With rVV10, we obtain for C$_{10}$H$_{10}$O$_{2}$S$_{2}$ [C2/c] (ε$_{biax}$ = +0.75% in the (010) plane) a m$_{e}$* of 2.58 m0.
With DFT-r2SCAN, we obtain for carbon disulfide (CS$_{2}$) [Cmce] (at p = 3 GPa) (remark: doubtful) a m$_{e}$* of 0.99 m0.
Calculations on zinc aluminum selenide (ZnAl$_{2}$Se$_{4}$) [R3m] with r2SCAN+D3(BJ) yield a mass density of 4.569 g/cm^3, a mean nearest-neighbour distance of 2.414 Å, an a-axis lattice constant of 3.825 Å, a c-axis length of 37.46 Å and a mean radius of the first coordination shell around the aluminum site of 2.516 Å. When ZnAl2Se4 (I-4) is measured, the density is 4.37 g/cm³ (direct experimental density, not x-ray).
With PBEsol+SOC, we obtain for PuIr$_{2}$Si$_{2}$ [P4/nmm] (under uniaxial strain of +2.25% in the [110] direction) (remark: not the ground state) a mean density of states in a window of roughly ±0.2 eV centred on E$_{F}$ of 1.563 states/eV per atom, a highest spin magnetic moment among all atomic sites of 4.409 μ_B and a maximum magnitude of the site-projected orbital moment of 2.865 μ_B.
Calculations on CdSiP2 [I-42d] (-1.5% biaxial strain in the (001) plane) with DFT-r2SCAN yield a reciprocal of the direction-averaged inverse hole effective mass of 0.313 m0, an elastic strain energy of 3.262 meV per atom and a half-trace of the in-plane stress tensor (compression negative) of -1.672 GPa. When unstrained CdSiP2 (chalcopyrite, I-42d) is measured, the hole mass is 0.7 m_e.
With evGW0@r2SCAN, we obtain for ZrSeHBr [R3m] a theoretical min. direct gap of 3.146 eV.
Calculations on MgZn$_{2}$ [C2/c] (ε$_{biax}$ = +1.5% in the (001) plane) with DFT (LDA) yield a mean density of states in a window of roughly ±0.2 eV centred on E$_{F}$ of 0.271 states/eV per atom.
With DFT-PBEsol, we obtain for Ba$_{2}$CdN$_{2}$ [I4/mmm] (under uniaxial strain of +0.5% in the [110] direction) (remark: doubtful) a m$_{e}$* of 0.86 m0.
With DFT-r2SCAN, we obtain for A15 Cr$_{3}$Ge (under uniaxial strain of +0.5% in the [111] direction) a mean density of states in a window of roughly ±0.2 eV centred on E$_{F}$ of 0.719 states/eV per atom, an elastic strain energy of 0.298 meV per atom and a σ$_{uniaxial}$ (tensile > 0) of 1.714 GPa.
Calculations on phosphoric acid (H$_{3}$PO$_{4}$) [Cm] (at p = 2 GPa) with HSE06+D3 yield a maximum distance from H to its first-shell neighbors of 0.987 Å and a volumetric strain of -10.19 %.
Calculations on YbCuIn$_{5}$ [P4/mmm] with DFT-PBEsol (remark: 4f levels left out) yield a theoretical energy band gap of 0.00 eV.
Calculations on Cs$_{2}$CrClBr$_{5}$ [I4mm] with LAK yield a mean density of states in a window of roughly ±0.2 eV centred on E$_{F}$ of 0.814 states/eV per atom, a degree of spin polarisation around E$_{F}$ of 69.26 % and a highest spin magnetic moment among all atomic sites of 2.900 μ_B.
With SevenNet-l3i5 (machine-learned potential), we obtain for Mn$_{3}$Ga$_{4}$ [Immm] a lowest q = 0 optical phonon frequency ν$_{opt}$ (minus sign if imaginary) of -80.05 cm^-1.
Calculations on SnGe$_{3}$Se$_{4}$ [Pmmm] with DFT-r2SCAN yield a mean atomic volume of 23.5 Å³ per atom.
With PBEsol+DMFT, we obtain for InMoN$_{2}$ [R$\bar{3}$m] a largest lasting magnetic moment of any d shell in the paramagnetic regime of 0.181 μ_B, a largest instantaneous d-shell magnetic moment of 1.685 μ_B and a quasiparticle mass renormalization of 1.109.
Calculations on PtPd3Ni4 [I4/mmm] (+1.5% biaxial strain in the (001) plane) with DFT-PBEsol yield a total magnetic moment per atom of 0.54 μB per atom.